First-principles data

[r²SCAN] an O vacancy near the interface of amorphous HfO2 on amorphous In2O3, 1.3 Å into the amorphous In2O3 from interface 1, total charge +2, reaction: H in the O vacancy + H on a nearby anion → the vacancy + H2 (remark: one path at one site in one model; the reactants have a lower arrangement; only H's modes are counted; not checked against measurements): zero-point energy correction to the forward activation energy, with hydrogen = -0.134 eV, zero-point correction to the forward migration or reaction barrier for ²H = -0.095 eV, ΔE_ZPE,rev (H) = -0.080 eV, ΔZPE of the reverse barrier with deuterium = -0.057 eV, ZPE correction to the reaction energy (H) = -0.054 eV, ZPE(final state) − ZPE(initial state), D isotope = -0.038 eV
[r²SCAN] DB_As (back bonds to 2 Ga + 1 Al) near the Al2O3/GaAs interface on the As-terminated (001) face of GaAs, 1.0 Å into the GaAs from interface 2, the lower As-terminated (001) face of GaAs against Al2O3, total charge 0, reaction: As-H → bare As + H in a nearby bond (remark: one path at one site in one model; the bonds that change differ from those named; the products have a lower arrangement; only H's modes are counted; not checked against measurements): zero-point energy correction to the forward activation energy, with hydrogen = -0.091 eV, zero-point correction to the forward migration or reaction barrier for ²H = -0.065 eV, ΔE_ZPE,rev (H) = -0.076 eV, ΔZPE of the reverse barrier with deuterium = -0.054 eV, ZPE correction to the reaction energy (H) = -0.016 eV, ZPE(final state) − ZPE(initial state), D isotope = -0.011 eV
[r²SCAN] vacant O site near the interface of the HfO2/SiO2 stack on the (001) face of Si, 0.3 Å into the Si from interface 1, the upper (001) face of Si against SiO2, total charge 0, reaction: Si-Si + NH3 → Si-NH2 + H-Si (remark: one path at one site in one model; only H's modes are counted; not checked against measurements): zero-point energy correction to the forward activation energy, with hydrogen = -0.194 eV, zero-point correction to the forward migration or reaction barrier for ²H = -0.137 eV, ΔE_ZPE,rev (H) = -0.060 eV, ΔZPE of the reverse barrier with deuterium = -0.042 eV, ZPE correction to the reaction energy (H) = -0.134 eV, ZPE(final state) − ZPE(initial state), D isotope = -0.095 eV
[r²SCAN] host Al-O bond close to the interface of an amorphous Al2O3 film on amorphous In3GaZn2O8, 2.8 Å into the amorphous Al2O3 from interface 2, total charge 0, reaction: Al-O + H2 → Al-H + H-O (remark: one path at one site in one model; the products have a lower arrangement; only H's modes are counted, with one too many at the saddle; not checked against measurements): zero-point energy correction to the forward activation energy, with hydrogen = 0.031 eV, zero-point correction to the forward migration or reaction barrier for ²H = 0.022 eV, ΔE_ZPE,rev (H) = -0.037 eV, ΔZPE of the reverse barrier with deuterium = -0.026 eV, ZPE correction to the reaction energy (H) = 0.068 eV, ZPE(final state) − ZPE(initial state), D isotope = 0.048 eV
[r²SCAN] vacant O site near the boundary between non-crystalline Al2O3 and non-crystalline InGa3Zn2O8, 1.2 Å into the amorphous Al2O3 from interface 1, total charge 0, reaction: the O vacancy + H2 → 2 H on its cations (remark: one path at one site in one model; the products have a lower arrangement; only H's modes are counted; not checked against measurements): zero-point energy correction to the forward activation energy, with hydrogen = -0.020 eV, zero-point correction to the forward migration or reaction barrier for ²H = -0.014 eV, ΔE_ZPE,rev (H) = -0.034 eV, ΔZPE of the reverse barrier with deuterium = -0.024 eV, ZPE correction to the reaction energy (H) = 0.014 eV, ZPE(final state) − ZPE(initial state), D isotope = 0.010 eV
[r²SCAN] host Hf-O bond close to the interface of an amorphous HfO2 film on amorphous InGaZn4O7, 0.9 Å into the amorphous HfO2 from interface 1, total charge 0, reaction: Hf-O + H2 → Hf-H + H-O (remark: one path at one site in one model; the reactants have a lower arrangement; only H's modes are counted; not checked against measurements): zero-point energy correction to the forward activation energy, with hydrogen = -0.057 eV, zero-point correction to the forward migration or reaction barrier for ²H = -0.040 eV, ΔE_ZPE,rev (H) = -0.096 eV, ΔZPE of the reverse barrier with deuterium = -0.068 eV, ZPE correction to the reaction energy (H) = 0.039 eV, ZPE(final state) − ZPE(initial state), D isotope = 0.028 eV
[r²SCAN] a Si dangling bond (backed by three Si) near the interface of Al2O3 on Si(001), 0.5 Å into the Si from interface 2, the lower (001) face of Si against Al2O3, total charge +1, reaction: Si-H + H in a bond of the channel → bare Si + H2 (remark: one path at one site in one model; only H's modes are counted; the same calculation in HSE06 missed its lab check): zero-point energy correction to the forward activation energy, with hydrogen = -0.072 eV, zero-point correction to the forward migration or reaction barrier for ²H = -0.051 eV, ΔE_ZPE,rev (H) = -0.016 eV, ΔZPE of the reverse barrier with deuterium = -0.012 eV, ZPE correction to the reaction energy (H) = -0.056 eV, ZPE(final state) − ZPE(initial state), D isotope = -0.040 eV
[r²SCAN] missing N atom near the interface of an Al2O3 film on GaN(0001), 0.9 Å into the GaN from interface 2, the N face, (000-1), of GaN against Al2O3, total charge +2, reaction: H in the N vacancy → the vacancy + H on a nearby anion (remark: one path at one site in one model; the products have a lower arrangement; only H's modes are counted; not checked against measurements): zero-point energy correction to the forward activation energy, with hydrogen = -0.016 eV, zero-point correction to the forward migration or reaction barrier for ²H = -0.011 eV, ΔE_ZPE,rev (H) = -0.160 eV, ΔZPE of the reverse barrier with deuterium = -0.113 eV, ZPE correction to the reaction energy (H) = 0.145 eV, ZPE(final state) − ZPE(initial state), D isotope = 0.102 eV
[r²SCAN] a Si dangling bond (backed by two N and one O) near the interface of Si2N2O on Si(001), 3.4 Å into the amorphous Si2N2O from interface 2, total charge 0, reaction: Si• + NH3 → Si-NH2 + H (remark: one path at one site in one model; the bonds that change differ from those named; the released atom ends up bonded, not free; only H's modes are counted; not checked against measurements): zero-point energy correction to the forward activation energy, with hydrogen = -0.254 eV, zero-point correction to the forward migration or reaction barrier for ²H = -0.180 eV, ΔE_ZPE,rev (H) = -0.104 eV, ΔZPE of the reverse barrier with deuterium = -0.073 eV, ZPE correction to the reaction energy (H) = -0.150 eV, ZPE(final state) − ZPE(initial state), D isotope = -0.106 eV
[r²SCAN] Si•(O₂Si) dangling bond near the Si(110)/SiO2 boundary, 1.4 Å into the amorphous SiO2 from interface 1, total charge 0, reaction: Si• + H2 → Si-H + H (remark: one path at one site in one model; the released atom ends up bonded, not free; only H's modes are counted; the same calculation in HSE06 missed its lab check): zero-point energy correction to the forward activation energy, with hydrogen = -0.108 eV, zero-point correction to the forward migration or reaction barrier for ²H = -0.077 eV, ΔE_ZPE,rev (H) = -0.117 eV, ΔZPE of the reverse barrier with deuterium = -0.083 eV, ZPE correction to the reaction energy (H) = 0.009 eV, ZPE(final state) − ZPE(initial state), D isotope = 0.006 eV
[r²SCAN] N dangling bond (backed by two Si) near the interface of Si3N4 on Si(001), 0.5 Å into the amorphous Si3N4 from interface 2, total charge 0, reaction: N• + H2 → N-H + H (remark: one path at one site in one model; the released atom ends up bonded, not free; a carrier stays in the bands, so the reacting atoms have another charge; only H's modes are counted; not checked against measurements): zero-point energy correction to the forward activation energy, with hydrogen = -0.078 eV, zero-point correction to the forward migration or reaction barrier for ²H = -0.055 eV, ΔE_ZPE,rev (H) = -0.193 eV, ΔZPE of the reverse barrier with deuterium = -0.137 eV, ZPE correction to the reaction energy (H) = 0.115 eV, ZPE(final state) − ZPE(initial state), D isotope = 0.081 eV
[r²SCAN] first-layer C_Si antisite with one dangling bond and three C nearest neighbors close to the SiO2 interface on the polar surfaces of 4H-SiC (model 4), 0.9 Å into the 4H-SiC from interface 1, the Si face, (0001), of 4H-SiC against SiO2, total charge 0, reaction: C• + H2S → C-SH + H (remark: one path at one site in one model; the released atom ends up bonded, not free; only H's modes are counted; not checked against measurements): zero-point energy correction to the forward activation energy, with hydrogen = -0.192 eV, zero-point correction to the forward migration or reaction barrier for ²H = -0.136 eV, ΔE_ZPE,rev (H) = -0.179 eV, ΔZPE of the reverse barrier with deuterium = -0.127 eV, ZPE correction to the reaction energy (H) = -0.013 eV, ZPE(final state) − ZPE(initial state), D isotope = -0.009 eV